DFT results

N at the Σ5 [001] symmetric tilt grain boundary with (310) boundary plane in fcc Cu, solute coverage of 1.24 nm⁻² / RPBE (remark: the same calculation in r2SCAN missed its lab check) / ΔE_seg of the lowest-energy segregation site vs. the most stable bulk Cu site (negative = favourable): -0.70 eV
gaseous ZrF2(OH)⁻, singlet, anion of: difluoro(hydroxo)zirconium / ωB97X-D3(BJ) / zero-point energy: 0.400 eV / lowest harmonic frequency: 80 cm-1 / maximum harmonic wavenumber ν̃_max: 3776 cm-1
La in place of Hf at the 180° domain wall on (010) in polar orthorhombic (Pca21) HfO2, with the tetragonal pattern kept and the polar layers in register, at -1% biaxial strain across the polar axis, charge -1, defect at (0, 0, 0) of the non-polar parent's cell, one defect per 53 Å² of wall, wall moving with oxygen staying in its cation tetrahedron / PBEsol on r²SCAN+rVV10 geometries (remark: not checked against measurements; the wall slides freely from some places; uncorrected for its images' field, which can attract the wall) / barrier to the wall stepping through the defect in the more favorable direction: 0.007 eV / activation energy for the domain wall to step through the defect (harder direction): 0.526 eV / overall activation energy for the domain wall to cross the defect, easier direction: 0.457 eV / overall energy barrier for the domain wall to pass the defect, harder direction: 0.722 eV
monoclinic hafnia, pair made of a C-for-O substitution and an O-site vacancy (CO–VO), charge +1, spin 1/2, on the O site with 4 Hf at a mean 2.20 Å and the O site with 3 Hf at a mean 2.08 Å, about C1 symmetry, nucleus: O with 4 Hf at 2.13 to 2.31 Å, 2.65 Å from the atom with the most spin / r²SCAN on HSE06 geometries (remark: this charge is never the stable one; in a test radical the isotropic part was over 25% off the all-electron value) / ¹⁷O isotropic hyperfine coupling constant: -34.4 MHz / ¹⁷O axial hyperfine parameter b with A∥ = a + 2b: -11.4 MHz
melt-quenched amorphous InGaZnO4 (quench rate 3 K/ps), O atom (bonded to 3 In and 1 Ga; 3.84 Å from the defect) at an O vacancy (charge 0; the missing O was bonded to 3 In; nearest metals In at 1.7 Å, In at 2.1 Å, In at 2.4 Å, Ga at 2.9 Å and Ga at 3.5 Å) / LAK on r²SCAN geometries (remark: such values missed their lab check; a learned potential made the glass) / electric quadrupole coupling constant C_Q of the O-17 nucleus: 1.64 MHz
the gas-phase oxidative addition Rh(MeCp) + H2 → RhH2(MeCp) / PBE0-D3(BJ) on a saddle from the learned potential OrbMol-v2 (remark: not checked against measurements; DFT didn't confirm this saddle) / transition-state electronic energy relative to the separated reactants (triplet path, step 1 of 2): -2.3 kJ/mol / transition-state electronic energy relative to the separated reactants (triplet path, step 2 of 2): -62.6 kJ/mol
amorphous In-Ga-Zn-O (In:Ga:Zn = 1:4:1), In atom (bonded to 6 O; 3.38 Å from the defect) at interstitial H (charge -1; as H on metal; nearest metals Ga at 1.6 Å, Ga at 2.2 Å, Ga at 3.2 Å, Ga at 3.3 Å and In at 3.4 Å) / HSE06 on r²SCAN geometries (remark: such values missed their lab check, which had only other elements; a learned potential made the glass; usually not the lowest form at this charge; includes a lasting rearrangement of the glass) / quadrupole coupling constant C_Q of ¹¹⁵In: -357 MHz
gas-phase reaction La(SMe)3 → La(SMe)2 + SMe / CCSD(T)//PBE0-D3(BJ) (remark: not checked against measurements) / bond dissociation energy at 298 K (as an enthalpy): 370.9 kJ mol⁻¹
c-indium(III) oxide, Sc-for-In substitution (ScIn), charge +1, spin 1/2, on the In site with 6 O at a mean 2.19 Å, about C1 symmetry, nucleus: In with 6 O at 2.14 to 2.35 Å, 2.35 Å from the atom with the most spin, mean of 2 alike / DFT-HSE06 (remark: the isotropic part lacks core polarization) / A(¹¹⁵In) principal value (smallest in magnitude): -44.8 MHz / indium-115 hyperfine tensor eigenvalue with the second-largest absolute value: -47.4 MHz / ¹¹⁵In HFC tensor principal value of greatest magnitude: -49.0 MHz
otherwise clean AlN(11-20) surface, reaction NH3(g) + H* → NH2* + H2(g) (exchange with a surface group; the molecule's H atom bonds to the surface group's H atom, and the rest of the molecule stays on the surface) at a surface Al atom, cell cross-section 1.07 nm² parallel to the surface / r²SCAN+rVV10 (remark: not checked against measurements) / binding energy before reaction (negative if bound): -2.17 eV / energy change on going from the separated reactants to the separated products: -0.79 eV / pre-desorption reaction energy, from separated reactants to adsorbed products: -1.05 eV / E_des of the gaseous product: 0.25 eV
electron ionization of gaseous BCl with loss of a neutral chlorine atom to leave B⁺ + 2e⁻ / ωB97M-V//ωB97X-D3(BJ) (remark: not checked against measurements) / Eth (thermochemical, 0 K): 13.59 eV
cubic diamond (carbon), Re at a substitutional site (ReC), charge state -1 / DFT-PBEsol (remark: from a small supercell, whose images affect the defect strongly) / Re–C distance to the 4 nearest C neighbors: 1.84 Å / Re–C bond-stretching stiffness for each of the 4 C atoms closest to Re: 35.5 eV/Å²
amorphous Si3N4 with 4.3 NH2 and 4.3 NH per nm², reaction C6H4N3* + H2 → benzotriazole + H* at a full inhibitor layer of benzotriazole (bound by benzotriazole + NH2* → C6H4N3* + NH3; 3.4 per nm²), 1.16 nm² cell / r²SCAN+rVV10 (remark: one patch of a glass that a learned potential made; the slab has a lower form) / dTS(H–N) of the bond formed in the reaction: 1.23 Å / dTS(H–Si) of the bond formed in the reaction: 1.74 Å / interatomic H–H distance at the TS for a bond that breaks: 1.01 Å / dTS(N–Si) of the bond cleaved in the reaction: 2.00 Å / lower bound on the imaginary frequency of the transition state: 910 cm-1 / zero-point energy correction to the transition-state energy relative to the separated reactants: 0.15 eV
(111)-oriented CoSi2 with a bare surface ending in the atomic planes Si, Co, Si, surface Si atom (bonded to 3 Co and 3 Si, and to N of the adsorbate; level with the adsorbate-free surface's top heavy atom) beside intact adsorbed HNEt2, at a coverage of 0.91/nm² / PBEsol ΔSCF on r²SCAN+rVV10 geometries (remark: its lab check passed, but had no case like this) / Si 2p3/2 BE (vs. EF, one-point calibration to experiment): 99.62 eV / binding energy offset of the silicon 2p3/2 photoemission peak from the substrate's own peak: 0.04 eV
one Pt atom on a free-standing octahedral (1T) TiS2 monolayer missing one S atom from the upper face and a nearest S atom from the lower face / RPBE on r²SCAN+rVV10 geometries (remark: the same calculation in r2SCAN+rVV10 missed its lab check; the empty opening is metastable) / binding energy at the global-minimum site with respect to the free atom, positive if bound: 4.51 eV / transition-state energy for penetration relative to the free atom: -3.64 eV / energy at the global minimum site vs. adatom on the pristine sheet: -0.86 eV / ETS for penetration vs. adatom on the pristine sheet: 0.01 eV
amorphous Ga2O3, Ga atom (bonded to 5 O; to 4 O without the defect; 3.20 Å from the defect) at an O vacancy holding one H (charge +1; as H on metal; the missing O was bonded to 3 Ga; nearest metals Ga at 1.7 Å, Ga at 1.9 Å, Ga at 2.1 Å, Ga at 3.3 Å and Ga at 3.4 Å) / DFT-r2SCAN (remark: not checked against measurements; a learned potential made the glass; without the cell's charged background, about 0.2 eV higher per unit of positive charge; with the core hole its sign may differ) / initial-state gallium 1s core-electron binding energy minus its mean value in the film without defects: 0.15 eV / initial-state Ga 1s core-level shift (CLS) from the same atom's binding energy in the pristine structure: -0.11 eV
amorphous fluorinated silicon oxide (SiOF) with 7 at.% fluorine (simulation cell Si36F8O68), reaction Si-O + H2O → Si-OH + H-O of one molecule with one Si-O bond, lowest of all such bonds tested / PBE0-D3(BJ) on r²SCAN+rVV10 geometries (remark: the same calculation in r2SCAN+rVV10 missed its lab check on reaction energies; the glass is a bond-switching model) / reaction energy ΔE referenced to the isolated molecule and the bare glass, negative if favorable: -0.37 eV
Li and Ti co-doped wurtzite GaN (2.08% and 4.17% of cation sites, respectively), zero stress, one Ga45Ti2LiN48 special quasirandom structure (SQS) / DFT (LDA) (remark: not checked against measurements) / kt2 (electromechanical coupling): 1.9 %
SiGe (space group F-43m) doped with 8.7×10²⁰ cm⁻³ Ga occupying 3.7% of the Si sublattice, chemically ordered alloy, periodic neutral impurities, r2SCAN lattice of the undoped host, spin-orbit coupling neglected / DFT-r2SCAN (remark: the same calculation in HSE06 missed its lab check) / hole effective mass from the plasma frequency: 0.325 m0 / unscreened plasma frequency: 1.92 eV
gaseous ZnEtBr, name: bromo(ethyl)zinc / CCSD(T)//ωB97X-D3(BJ) (remark: not checked against measurements) / adiabatic IE: 9.45 eV / EA_adiab: 0.27 eV / anion vertical detachment energy: 1.32 eV
bare Mo(110), reaction MoOCl4 → MoOCl3* + Cl* at a full inhibitor layer of pyridine (bound by pyridine → C5H4N* + ½ H2; 4.6 per nm²), less one molecule per cell,, 1.54 nm² cell, gas at 10 Pa / transition-state theory on optB88-vdW//r²SCAN+rVV10 (remark: not checked against measurements; from a constrained structure, not a true saddle; the inhibitors move aside, over an unknown barrier; with estimated vibrations) / log10 kr (reverse reaction, kr in s⁻¹) at 400 °C: 12.0 / log10 of the reactive sticking probability at 400 °C: 0.0
gas-phase dissociative ionization e⁻ + Rh(MeCp)(C4H6) → Rh(MeCp) + 1,3-C4H6⁺ + 2 e⁻, ligand: butadiene / r²SCAN-D4//ωB97X-D3(BJ) (remark: not checked against measurements) / Eth (thermochemical, 0 K): 12.19 eV
TMS-functionalized α-cristobalite SiO2(101) with 2.4 O-TMS and 2.4 OH per nm², O atom (in O2; bonded to O, and to Si of the surface) of reacted O2 (turned into CH3O2 (with CH3 from the slab, on Si)), at a coverage of 0.61/nm² / r²SCAN ΔSCF on r²SCAN+rVV10 geometries (remark: its lab check passed, but had no case like this; one of several forms of this termination; other products may be lower) / O 1s CLS in the initial-state approximation, relative to the substrate peak: 1.14 eV
TiHCl3···BH2CH3 product complex formed by gas-phase ligand exchange between Ti(CH3)Cl3 and BH3, multiplicity: singlet / ωB97M-V//ωB97X-D3(BJ) (remark: not checked against measurements) / enthalpy relative to the separated reactants at 298 K: -152.8 kJ mol⁻¹
a Si dangling bond (backed by two Si and one O) near the interface of SiO2 on Si(001) (model 3), 0.8 Å into the Si from interface 2 / DFT-HSE06 (remark: one site in one model) / net spin moment of the cell at charge -1: 0.00 Bohr magnetons / nearest-neighbor distance of the Si atom, to O, charge state -1: 1.681 Å / IAO charge on the silicon atom (q = -1): 0.27 e
amorphous In-Ga-Zn-O (In:Ga:Zn = 2:1:1), Ga atom (with a share of the trapped electrons; neighbours O at 1.82, 1.90 and 1.95 Å; nearest metal In at 2.71 Å; 1.67 Å from the defect) at an O vacancy (charge 0; the missing O was bonded to 1 In and 2 Ga; nearest metals In at 1.5 Å, Ga at 1.7 Å, Ga at 2.8 Å, Zn at 3.2 Å and Zn at 3.3 Å) / HSE06 ΔSCF on r²SCAN geometries (remark: not checked against measurements; a learned potential made the glass) / Ga 2p binding energy relative to the average for gallium in the defect-free film: -0.33 eV
wurtzite-phase Al0.86Sc0.14N(0001) layer between two copper (111) contacts held at the same potential, 8 cation layers, ordered zigzag chains of the minority cation, mismatch taken up by straining the fcc Cu, abrupt interfaces, no domain walls / LDA on r²SCAN+rVV10 geometries (remark: the same calculation in r2SCAN+rVV10 missed its lab check; includes any change in the interface's bonding) / ΔΦB for electrons (P away from electrode − P toward electrode): 0.14 eV
Co(CH2CHCH)* → Co* + CH2CHCH* on the Co(0001) surface / r²SCAN+rVV10//rev-vdW-DF2 (remark: the same calculation in rev-vdW-DF2 missed its lab check; the saddle has no imaginary mode on a rigid slab) / forward activation barrier from the adsorbed reactant: 0.25 eV
SiH2Cl* → SiHCl* + H* on Ni(111) / harmonic transition-state theory on r²SCAN+rVV10//rev-vdW-DF2 (remark: the same calculation in rev-vdW-DF2 missed its lab check on barriers) / log₁₀ of the forward rate constant kf (s⁻¹) at 200 °C: 11.4 / log₁₀ of the forward rate constant kf (s⁻¹) at 300 °C: 11.7 / log₁₀ of the forward rate constant kf (s⁻¹) at 400 °C: 12.0 / log10 of the reverse rate coefficient in s⁻¹ per surface site at 300 °C, for unit coverages of the reacting species: 11.7
bare Rh(111), N atom (bonded to 2 H and C, and to Rh of the surface) of intact adsorbed aniline, coverage 1.01 per nm² / PBEsol ΔSCF on r²SCAN+rVV10 geometries (remark: not checked against measurements) / core-level N 1s binding-energy shift (relative to N bonded to 2 H and C in gaseous aniline, after adding the adsorbate-free surface's work function): 0.25 eV
CH3-covered Ir(211), 1.09 nm² of surface per periodic cell / rev-vdW-DF2 / φ (coverage 6.4 nm⁻²): 4.62 eV / mean Bader charge per adsorbate at 6.4 per nm²: -0.16 e / φ (coverage 8.2 nm⁻²): 4.86 eV / mean Bader charge per adsorbate at 8.2 per nm²: -0.14 e / φ (coverage 9.1 nm⁻²): 4.84 eV / mean Bader charge per adsorbate at 9.1 per nm²: -0.14 e
4H-silicon carbide (P63mc, no. 186), Y-for-Si substitution (YSi), 4H polytype, charge 0, spin 1/2, on the quasi-cubic site of Si, about Cs symmetry, nucleus: C with 3 Si at 1.81 to 1.83 Å and 1 Y at 2.20 Å, 3.77 Å from the atom with the most spin, mean of 2 alike / PBEsol on HSE06 geometries / isotropic ¹³C hyperfine coupling constant: 3.37 MHz / axial component b of the carbon-13 hyperfine tensor (A∥ = a + 2b): 6.31 MHz / Voronoi atomic spin population ρ: 0.066 electrons